Ce-substituted perovskite SrTiO3 (1 Ce on Ti sites per 4 formula units), stress-free, space group P1, pseudocubic axes a ≤ b ≤ c, single domain at 0 K and fixed strain
functional: LDA
remark: the same calculation in r2SCAN+rVV10 missed its lab check; seems to include a switch that may be irreversible; the cell is polar, so this may be a frozen ferroelectric's response; omits the quantum motion that keeps real SrTiO3 non-polar
differential permittivity along b averaged over fields from −1 to +1 MV/cm: 205
b-axis induced polarization at E = 1 MV/cm (stiffer bias polarity): 4.27 μC/cm2
energy-storage density W at E = 1 MV/cm (E ∥ b, stiffer polarity): 2.03 J/cm³
change in polarization on applying 1 MV/cm along the softer of the ±b directions: 31.84 μC/cm2
dielectric energy density at 1 MV/cm applied in the more easily polarised sense of the b axis: 7.62 J/cm³

hafnium lead carbide (Hf2PbC) [#194]
functional: RPBE + Boltzmann transport
remark: the same calculation in r2SCAN missed its lab check
electrical resistivity due to phonon scattering at 673 K, current along a: 29.7 μΩ cm
ρph along the c axis at 673 K: 136 μΩ cm
direction-averaged phonon-limited resistivity at 673 K: 40.2 μΩ cm

O-deficient, Nd-doped monoclinic ZrO2 (P21/c), 18.8% of cation sites holding Nd and 4.69% of O sites empty for charge neutrality, unstressed, disorder represented by a single Zr26Nd6O61 quasirandom cell
functional: HSE06
orientationally averaged static dielectric constant, clamped cell: 20.2
lowest principal static κ at fixed strain: 17.8
middle principal static relative permittivity at fixed strain: 20.5
largest eigenvalue of the static dielectric tensor at fixed strain: 22.3

surface-hydroxylated (0001) α-Al2O3 (areal density of bridging OH = 15.3 nm⁻²), O atom (in C2H6AlO3; bonded to O and Al; accepting an H bond from O) of the adsorbed product of the step O-AlMe2* + O3 → O-AlMe(OOOMe)* (earlier: AlMe3 monomer binds at O-H and loses Me as CH4), coverage 0.73 × 10¹⁴ cm⁻²
functional: r²SCAN ΔSCF on r²SCAN+rVV10 geometries
remark: its lab check passed, but had no case like this; the product may have lower forms
oxygen 1s ionisation energy referred to the adsorbate-free surface's vacuum level after calibration against a single measured line: 535.92 eV
O 1s BE shift from the substrate signal: 1.68 eV
O 1s initial-state shift vs. the substrate line: 1.47 eV
final-state contribution to the O 1s core-level shift relative to the substrate peak: 0.21 eV

monoclinic (P21/c) ZrO2 with La on 6.25% of the cation sites, Al on 6.25% of the cation sites and compensating vacancies on 3.12% of the O sites, stress-free, one quasi-random Zr28La2Al2O62 cell
functional: r²SCAN
orientationally averaged static dielectric constant, clamped cell: 20.9
lowest principal static κ at fixed strain: 18.0
middle principal static relative permittivity at fixed strain: 21.3
largest eigenvalue of the static dielectric tensor at fixed strain: 23.4

wurtzite ZnO [#186], Pt_Zn defect, charge +2, spin 1, about C3v symmetry, nucleus: O with 1 Pt at 2.01 Å and 3 Zn at 2.02 to 2.07 Å, 2.01 Å from the atom with the most spin, mean of 3 alike
functional: r²SCAN on HSE06 geometries
remark: the ground state is unsure; in a test radical the isotropic part was over 25% off the all-electron value
isotropic part of the ¹⁷O hyperfine tensor: -35.8 MHz
anisotropic part b of the ¹⁷O hyperfine interaction (A∥ = a_iso + 2b): 11.2 MHz

adsorbed AlCl on the (111) surface of iridium, cell cross-section 1.03 nm^2
functional: rev-vdW-DF2
surface work function at 1.0 adsorbates/nm²: 5.93 eV
average QTAIM (Bader) charge per adsorbate at 1.0 nm⁻²: 1.27 e
surface work function at 7.8 adsorbates/nm²: 5.10 eV
average QTAIM (Bader) charge per adsorbate at 7.8 nm⁻²: 1.27 e
surface work function at 8.7 adsorbates/nm²: 5.27 eV
average QTAIM (Bader) charge per adsorbate at 8.7 nm⁻²: 1.26 e

clean W(110) surface, reaction Hf(NEtMe)4 → C12H31HfN4* + H* (by C-H scission; Hf(NEtMe)4 = tetrakis(ethylmethylamido)hafnium) at a full inhibitor layer of pyridine (bound by pyridine → C5H4N* + ½ H2; 4.7 per nm²), less one molecule per cell,, simulation cell cross-section 1.48 nm²
functional: r²SCAN+rVV10
remark: the inhibitors move aside, over an unknown barrier
Bader net atomic charge of the reacting C at the saddle point: -0.23 e
Bader net atomic charge of the reacting H at the saddle point: -0.14 e

clean Ru(0001) surface, reaction [C2H5S]* + HfCl4 → Cl* + [C2H5S]HfCl3 at a full inhibitor layer of diethyl sulfide (bound by Et2S → C2H5S* + C2H5*; 2.5 per nm²), at a gas pressure of 10 Pa, in a 1.57 nm² simulation cell
functional: transition-state theory on optB88-vdW//r²SCAN+rVV10
remark: not checked against measurements; from a constrained structure, not a true saddle; the products lie above the transition state; the separated products may be too high; with estimated vibrations
log10 of the site-normalized net reaction rate in s⁻¹ at 150 °C, with competing channels neglected: -10.0
log10 of the site-normalized net reaction rate in s⁻¹ at 250 °C, with competing channels neglected: -5.0
log10 of the site-normalized net reaction rate in s⁻¹ at 350 °C, with competing channels neglected: -3.3

SiMeCl3 adsorbed on bare Rh(111), coverage 1.01 per nm², intact
functional: r²SCAN+rVV10
remark: this method missed its lab check; at best metastable, as a reacted form is lower in r2SCAN+rVV10
energy of adsorption, negative when adsorption is favorable: -0.84 eV

selenium–lanthanum neutral-atom pair in isolation, energetically lowest electronic state obtained
functional: scalar-relativistic r²SCAN
relative energy E_rel of the second-lowest vs. the lowest electronic configuration found at 0.35 Å: 0.92 eV
relative energy E_rel of the second-lowest vs. the lowest electronic configuration found at 0.45 Å: 0.14 eV
relative energy E_rel of the second-lowest vs. the lowest electronic configuration found at 0.5 Å: 0.29 eV
relative energy E_rel of the second-lowest vs. the lowest electronic configuration found at 0.6 Å: 0.56 eV
relative energy E_rel of the second-lowest vs. the lowest electronic configuration found at 0.7 Å: 0.43 eV
relative energy E_rel of the second-lowest vs. the lowest electronic configuration found at 0.8 Å: 0.88 eV

an O vacancy with added Cl near the interface of amorphous SiO2 on amorphous InGaZnO4, 6.4 Å into the amorphous InGaZnO4 from interface 1
functional: HSE06
remark: one site in one model; a nearby site is lower; a lower state of another sort isn't counted; a lower structure may be missing; not checked against measurements
passivation energy with respect to molecular Cl2 for EF at midgap of amorphous InGaZnO4 (exothermic < 0): -0.61 eV
ΔE of the reaction defect + HCl → passivated defect + 1/2 H2 at EF = midgap of amorphous InGaZnO4 (ΔE < 0 exothermic): 0.37 eV